Calculated properties

crystal & space group & case & method & remark & result \\
\hline
amorphous Ga-Zn oxide (Ga:Zn = 1:2) & - & Zn atom (neighbours O at 1.91, 1.95, 2.20 and 2.27 Å; nearest metal Zn at 3.15 Å; 2.1 Å from the defect) at an O vacancy (charge +1; the missing O was bonded to 4 Zn; nearest metals Zn at 1.7 Å, Zn at 2.1 Å, Zn at 2.1 Å, Zn at 2.6 Å and Zn at 3.2 Å) & DFT (r2SCAN) & not checked against measurements; a learned potential made the glass; the isotropic part lacks core polarization; this form is never the stable one in HSE06 & zinc-67 isotropic hyperfine constant 126 MHz; principal ⁶⁷Zn hyperfine coupling constant of smallest magnitude 121 MHz; ⁶⁷Zn hyperfine principal value (intermediate in magnitude) 122 MHz; ⁶⁷Zn hyperfine tensor eigenvalue of greatest magnitude 135 MHz \\
C–C scission step star-C4* → CCC* + C* on the Si-terminated (10$\bar{1}$2) facet of NbSi$_{2}$ & - & star-C4: three bare carbon atoms around a fourth & r²SCAN+rVV10//rev-vdW-DF2 & not checked against measurements; the surface itself rearranges & surface reaction energy ΔE, each adsorbate in its own cell 0.18 eV \\
gas-phase ion-pair formation e⁻ + InMe(dmae) → In(dmae)⁺ + CH3⁻ + e⁻ & - & dmae: 2-dimethylaminoethoxo & ωB97M-V//ωB97X-D3(BJ) & not checked against measurements & thermodynamic threshold (T = 0 K) 8.35 eV \\
amorphous TiO2 & - & reaction Ti-O + H2O → Ti-OH + H-O of one molecule with one Ti-O bond, at one 1.92 Å bond picked for a low transition state, with the attacked Ti bonded to 5 O, and the leaving O to 3 Ti at angles of 105° and 114° to the bond & r²SCAN+rVV10 & a learned potential made the glass; other bonds change too & zero-point energy correction to the pre-reaction complex energy (relative to the free gas and the empty glass) 0.13 eV \\
4H-silicon carbide & P6$_{3}$mc, No. 186 & silicon on the carbon site, quasi-cubic C site, spin moment 1 μB in charge state +1 and 0 μB in charge state 0 & DFT (r2SCAN) & this method missed its lab check & (1+/0) charge transition level above the VBM 0.06 eV; (1+/0) charge transition level below the CBM 2.55 eV \\
a-In$_{2}$O$_{3}$ & - & In atom (bonded to 5 O; 3.94 Å from the defect) at interstitial H (charge -1; as a hydroxyl; nearest metals In at 2.6 Å, In at 2.7 Å, In at 2.7 Å, In at 3.2 Å and In at 3.2 Å) & LAK on r²SCAN geometries & such values missed their lab check, which had only other elements; a learned potential made the glass; it may ionize in a larger cell; metals trap two of the electrons, and in HSE06 such forms are almost never as stable as charge +1; includes a lasting rearrangement of the glass & ¹¹⁵In quadrupolar coupling constant C_Q 281 MHz \\
pristine TiN(100) & - & tetrakis(dimethylamido)hafnium adsorbed on a full inhibitor layer of pyridine (bound by pyridine → C5H4N* + ½ H2; 4.5 per nm²), 1.78 nm² supercell & optB88-vdW//r²SCAN+rVV10 & not checked against measurements & E$_{ads}$ of the molecule (negative = bound) -0.86 eV \\
a-InGaZnO$_{4}$ & - & O atom (bonded to 2 In, 1 Ga and 1 Zn at 1.98 to 2.23 Å), melt-quench model no. 6, without defects & LAK on r²SCAN geometries & such values missed their lab check; a learned potential made the glass & NQCC C_Q for ¹⁷O -2.90 MHz \\
SiH2OC(CH3)(CHC(CH3)(O)) adsorbed on Ru(0001) & - & - & optB88-vdW//rev-vdW-DF2 & the same calculation in rev-vdW-DF2 missed its lab check & formation energy relative to CH$_{4}$(g), H$_{2}$O(g), SiH$_{4}$(g) and H$_{2}$(g) 1.52 eV \\
noncentrosymmetric orthorhombic Pca2₁ polymorph of ZrO$_{2}$ & - & film orientation (011), biaxial strain +1%, domain state: single, tensor axes: 1 = long axis, 3 = P direction from the fluorite reference & DFT-PBEsol & not checked against measurements & d$_{33}$,f along the film normal -2.50 pm/V \\
gaseous FeO(OH)2 & - & name: dihydroxooxoiron & PBE0-D3(BJ)//ωB97X-D3(BJ) & not checked against measurements; a ground state's spin is unsure & first adiabatic ionization energy 10.04 eV \\
NaAlGe & P4/nmm & r2SCAN structure & DFT (r2SCAN) & - & product of bulk resistivity and electron mean free path for current along a, with constant mean free path 71.2 ×10⁻¹⁶ Ω m²; (ρ₀λ)_c, constant mean free path 883 ×10⁻¹⁶ Ω m²; resistivity times electron mean free path (same λ for all states, from the directional mean of the conductivity) 103 ×10⁻¹⁶ Ω m² \\
Si(100)-(2×1):NH$_{2}$,H (1 NH$_{2}$ + 1 H per dimer, all NH$_{2}$ on one side of the row) & - & reaction N-H* + BCl3 → N-BCl2* + HCl (first ligand exchange), 1.18 nm² supercell & RPBE//r²SCAN+rVV10 & r2SCAN+rVV10 missed its lab check on barriers & reaction barrier with respect to the adsorbed initial state 0.37 eV; E(TS) − E(separated reactants) 0.22 eV; reverse barrier (from an intermediate) 0.56 eV; largest energy rise from any state to any later state along the reaction coordinate, including product desorption 0.37 eV \\
the reaction Al(CH3)3* + RhCl(CO)2* → Al(CH3)3Cl* + Rh(CO)2* on Rh(111) & - & - & harmonic transition-state theory on rev-vdW-DF2 & this method missed its lab check on barriers; only an estimate, as no saddle converged & log10(k$_{f}$/s⁻¹) at 200 °C, per site at unit coverages 1.6; log10(k$_{f}$/s⁻¹) at 300 °C, per site at unit coverages 3.7; log10(k$_{f}$/s⁻¹) at 400 °C, per site at unit coverages 4.8 \\
wurtzite-type ZnO & - & (0001) thin film under +2% biaxial strain & r²SCAN+rVV10 & not checked against measurements & clamped static relative permittivity perpendicular to the c axis 9.11; static k value along c at fixed strain 10.07 \\
single Rh atom on free-standing 1H-MoS$_{2}$ monolayer with a double O_S substitution at one S column & - & adatom binding site, substrate supercell of 81 atoms & r²SCAN+rVV10 & - & absolute HOMO level on the vacuum scale, atom side -5.24 eV; lowest unoccupied eigenvalue aligned to the electrostatic vacuum potential on the atom's side -4.59 eV \\
reactant complex (RC) for the abstraction NbCl$_{5}$(g) + SiCl$_{3}$(g) → NbCl$_{4}$(g) + SiCl$_{4}$(g) & - & spin multiplicity 2 & r²SCAN-D4//ωB97X-D3(BJ) & not checked against measurements & ΔH(298 K) relative to separated reactants -12.2 kJ/mol \\
gas-phase reaction HF + Si(OCH3)(OSiH3)3 → CH3OH + SiF(OSiH3)3 & - & second reactant: a molecular model of a methoxy group; surface modeled: silica & PW6B95-D3(BJ)//ωB97X-D3(BJ) & not checked against measurements & heat of reaction ΔH at 298 K -36.5 kJ/mol \\
the gas-phase dissociative ionization e⁻ + BCl2(NMe2) → BCl2 + NMe2⁺ + 2 e⁻ & - & - & PBE0-D3(BJ)//ωB97X-D3(BJ) & not checked against measurements; a ground state's spin is unsure; the ion is taken intact, though it has a lower isomer & thermodynamic threshold (T = 0 K) 13.87 eV \\
In-Ga-Zn oxide (amorphous, 3:1:2 metal atomic ratio) & - & 12 Ga atoms, melt-quench model no. 7, without defects & DFT (r2SCAN) & not checked against measurements; a learned potential made the glass & Ga 1s XPS binding energy shift from the all-Ga average (initial-state approximation, mean of the 9 sites coordinated to 4 O) 0.01 eV; Ga 1s XPS binding energy shift from the all-Ga average (initial-state approximation, mean of the 3 sites coordinated to 5 O) -0.02 eV \\
α-Al$_{2}$O$_{3}$(0001) (hydroxylated, 15.3 μ-OH/nm²) & - & ordered monolayer of the silanetriol C11H26O3Si (O-H* + R-Si(OH)3 → O-Si(OH)2R* + H2O, R = undecyl), coverage 3.41 molecules nm⁻², 2 per surface cell & r²SCAN+rVV10 on rev-vdW-DF2 geometries & not checked against measurements; the silanes aren't cross-linked & monolayer formation energy per molecule from the uncoated substrate and the vapor (negative values favorable) -1.25 eV \\
gaseous AlBr3(CO)⁻ & - & doublet, anion of: tribromo(carbonyl)aluminium & ωB97X-D3(BJ) & - & largest ∠Br–Al–C 116 deg \\
methylated amorphous SiO2 (a model of SiOCH), with 2.8 Si-CH3 and 1.4 OH per nm² & - & reaction C4H12NSi* + NH3 → C4H14N2Si + H* at a full inhibitor layer of bis(dimethylamino)dimethylsilane (bound by SiMe2(NMe2)2 + H* → SiC4H12N* + C2H7N; 0.7 per nm²), 1.45 nm² cell & optB88-vdW//r²SCAN+rVV10 & r2SCAN+rVV10 missed its lab check on layers' densities and losses; one patch of a glass that a learned potential made; the slab may have a lower form & reaction barrier from the adsorbed state 1.46 eV; transition-state energy referenced to the reactants at infinite separation 1.04 eV; reaction energy from the separated reactants to the adsorbed products 0.21 eV; ΔE$_{rxn}$ (separated reactants → separated products) 1.31 eV; reaction energy for desorption of the gaseous product 1.10 eV \\
baddeleyite-type hafnia & - & gold-on-hafnium substitution, net spin moment: 0 μB for charge -3, 1 μB for charge -4 & DD-r²SCAN & it has rearranged away from the named sites; one charge is never the lowest (negative U) & total mass-weighted distortion ΔQ (-3/-4) 6.99 amu^½ Å; largest single-atom relaxation between charge states -3 and -4 0.55 Å \\
reaction Ta(N(CH3)2)3(NH)* → Ta(N(CH3)2)2(NH)* + N(CH3)2* on N-terminated ε-TaN(10-11) & - & - & optB88-vdW//rev-vdW-DF2 & this method puts whole depositions too far uphill & surface reaction energy ΔE, each adsorbate in its own cell -0.91 eV \\
peroxide defect formed by hole self-trapping (charge state +2) in amorphous In-Ga-Zn-O (In:Ga:Zn = 2:1:3) & - & on atoms within a few Å of an O site at the top of the valence band, originally bonded to Zn at 1.89 Å, Zn at 1.92 Å, Zn at 1.96 Å, In at 2.11 Å, Fermi level at the conduction band minimum, against the perfect film & DD-PBE0 & a learned potential made the glass; not checked against measurements, and a related check on crystals missed; one site in one model & E$_{f}$ (q = +2) 3.13 eV \\
thermal ALD of Mo on Mo(110) from Mo(C6H6)(CO)3, then O2, then NH3 & - & doses: 10 Pa for 2 s then 100 Pa for 10 s then 100 Pa for 10 s, with 5 s purges & a mean-field microkinetic model on optB88-vdW//rev-vdW-DF2 (worse than guessing on published processes) & this model missed its lab check; the model has no sink for the precursor's carbon, so any that stays limits growth; saturation is unsure, as dense layers rebuild the surface; no growth of Mo, with solid MoO2 favoured; that may be false, as this functional puts deposition too far uphill; the precursor alone deposits more if its residues can form a compound; the lack of growth may be false, as a ligand can't leave in the model; a gap in growth may be false, as a full layer can jam in the model & net growth per cycle (GPC) of Mo at 300 °C 0.00 atoms/nm² \\
Cl⁻ + HfClBr⁺ ion-pair channel of gas-phase HfCl$_{2}$Br under electron impact & - & - & PBE0-D3(BJ)//ωB97X-D3(BJ) & not checked against measurements & thermodynamic threshold (T = 0 K) 9.06 eV \\
gaseous IrO4 & - & name: iridium tetroxide & B2GP-PLYP-D3(BJ)//ωB97X-D3(BJ) & not checked against measurements; the double hybrid and the other functionals disagree & vertical IE 9.08 eV \\
polar o-phase (Pca21) Hf$_{0.5}$Zr$_{0.5}$O$_{2}$ (011) film with 8 layers of metal ions and vacuum on both sides & - & polar axis c, Hf and Zr in alternate planes, with 1 × (O replaced by N on the positive face and H⁺ added on the negative face) per 37 Å² cell & r²SCAN+rVV10 & not checked against measurements & interplanar spacing of cation planes 7 and 8, indexed from the surface the polarization points toward 1.609 Å \\
a-In-Ga-O (cation ratio In:Ga = 2:1) & - & In atom (bonded to 5 O; 3.63 Å from the defect) at an O vacancy (charge +2; the missing O was bonded to 2 In and 1 Ga; nearest metals Ga at 1.8 Å, In at 2.5 Å, In at 2.6 Å, In at 2.9 Å and In at 3.4 Å) & LAK on r²SCAN geometries & such values missed their lab check, which had only other elements; a learned potential made the glass; includes a lasting rearrangement of the glass & ¹¹⁵In quadrupolar coupling constant C_Q 264 MHz \\
gaseous GaHI⁺ & - & singlet, cation of: hydridoiodogallium & ωB97X-D3(BJ) & - & zero-point energy E$_{ZP}$ 0.210 eV \\